Simulation summary

single Ru atom adsorbed on a suspended 2H-WSe2 monolayer; r²SCAN+rVV10 (remark: the same atoms are lower as another defect; such values missed their lab check); (1+/0) level relative to the valence band maximum: 0.31 eV; (1+/0) level's depth below the conduction band minimum: 1.39 eV; ε(+1/0) vs. vacuum: -5.03 eV; (0/1-) level relative to the valence band maximum: 1.55 eV; (0/1-) level's depth below the conduction band minimum: 0.15 eV; ε(0/-1) vs. vacuum: -3.79 eV
HfO2 (polar orthorhombic Pca2₁) doped with La on 6.25% of the cation sublattice and charge-balanced by vacancies on 1.56% of O sites, (001) growth plane, -1% biaxial strain, disorder represented by a single quasi-random Hf30La2O63 supercell; r²SCAN+rVV10; density: 10.339 g/cm³; effective polar phonon wavenumber: 306 cm^-1
wurtzite Al0.67Sc0.33N with Zn on 8.33% of the cation sites and Ti on 8.33% of the cation sites, stress-free, one quasi-random Al24Sc16Ti4Zn4N48 cell; GGA-PBEsol; longitudinal bulk acoustic wave velocity along the c axis, open circuit: 7.59 km s⁻¹
clean Pt(111) surface, full inhibitor layer of bis(dimethylamino)dimethylsilane (bound by SiMe2(NMe2)2 → SiC6H17N2* + ½ H2), grafting density 1.2 molecules/nm², 1.67 nm² simulation cell; r²SCAN+rVV10 (remark: another form might fill its gaps); work function: 3.36 eV
methylated a-SiO2 slab modeling SiOCH, bearing 2.8 Si-CH3 groups and 1.4 OH groups per nm², bis(cyclopentadienyl)cobalt adsorbed on a full inhibitor layer of (dimethylamino)trimethylsilane (bound by SiMe3(NMe2) + H* → SiC3H9* + C2H7N; 0.7 per nm²), 1.45 nm² surface unit cell; r²SCAN+rVV10 (remark: one patch of a glass that a learned potential made; the slab may have a lower form); shortest adsorbate–surface H–O distance (H of the adsorbate, O of the surface): 2.40 Å; precursor Co height above the top non-hydrogen atom of the undisturbed layer: 0.3 Å; Q_Bader(adsorbate): 0.01 e
amorphous Si3N4 surface with 4.3 F atoms and 4.3 NH groups per nm², reaction N-H* + Ru(tmm)(CO)3 → N-Ru(CO)3(tmm·H)* (Ru(tmm)(CO)3 = tricarbonyl(trimethylenemethane)ruthenium), 1.16 nm² surface unit cell; r²SCAN+rVV10 (remark: not checked against measurements; its edge-sharing tetrahedra may be unusually reactive; one patch of a glass that a learned potential made; the slab has a lower form); energy of the adsorbed products relative to the separated reactants: -0.38 eV
gaseous Sc(OMe), name: methoxoscandium; ωB97M-V without VV10//ωB97X-D3(BJ) (remark: not checked against measurements); isotropic static electronic polarizability: 18.6 Å3
titanium mononitride [Fm-3m], nickel diffusing by the vacancy mechanism, on the N sublattice, in a pair with one N vacancy; r2SCAN meta-GGA; magnetic moment of Ni in the lowest-energy state: 0.0 μ_B; ground-state relaxation volume: 8.1 Å3; shortest Ni-Ti distance in the lowest-energy state: 2.25 Å
ruthenium monosilicide [Pm-3m], freestanding 1.24-nm-thick (110)-oriented thin film, 6-layer slab at 300 K, current in the [1-10] direction; PBEsol on rescaled r²SCAN geometries (remark: not checked against measurements); conductance per unit width in the ballistic limit (Fermi energy shifted by -0.2 eV): 9.40 G₀/nm; conductance per unit width in the ballistic limit (Fermi energy shifted by -0.1 eV): 8.56 G₀/nm; conductance per unit width in the ballistic limit (Fermi energy shifted by +0.1 eV): 7.21 G₀/nm; conductance per unit width in the ballistic limit (Fermi energy shifted by +0.2 eV): 6.67 G₀/nm
tantalum dioxide [I41/a]; r²SCAN+rVV10//rev-vdW-DF2 (remark: not checked against measurements); enthalpy of formation at 298 K from solid Ta and O2 gas at 1 bar (harmonic approximation): -2.880 eV/atom
amorphous Ga-Zn oxide (Ga:Zn = 2:1), O atom (neighbours Ga at 1.77 Å (which has 3 O), Zn at 1.96 Å (5 O), Zn at 1.99 Å (4 O); 2.62 Å from the defect) at an O vacancy holding two H (charge +1; as two H on metals; the missing O was bonded to 2 Ga and 1 Zn; nearest metals Zn at 1.8 Å, Ga at 1.9 Å, Ga at 2.2 Å, Ga at 3.0 Å and Ga at 3.3 Å); HSE06 on r²SCAN geometries (remark: a learned potential made the glass; the structure isn't a minimum in HSE06; this form is never the stable one in HSE06); ¹⁷O Fermi contact term: -11.4 MHz; principal ¹⁷O HFCC (smallest in magnitude): 3.3 MHz; ¹⁷O hyperfine tensor eigenvalue of second-largest magnitude: 3.4 MHz; largest-magnitude ¹⁷O A-tensor principal component: -40.8 MHz
reactant complex of the gas-phase ligand exchange Ir(acac)(CO)2 + BCl3 → IrCl(CO)2 + BCl2OC(CH3)(CHC(CH3)(O)), singlet; acac: acetylacetonate; r²SCAN-D4//ωB97X-D3(BJ) (remark: not checked against measurements); enthalpy at 298 K with respect to the infinitely separated reactants: -0.3 kJ mol⁻¹